Simulation summary

## AuCuRb<sub>2</sub>I<sub>4</sub>Br<sub>2</sub> (Fmmm, No. 69)
PBE0 results
remark: doubtful: it includes the strain energy of another functional's geometry
energy of mixing from Rb2CuAuI6 and Rb2CuAuBr6 in the I4/mmm structure: 7.145 meV/atom

## K<sub>6</sub>H<sub>4</sub>ClF (C2/m, No. 12)
HISS results
remark: doubtful
hole mass (harmonic mean over directions): 3.365 m_e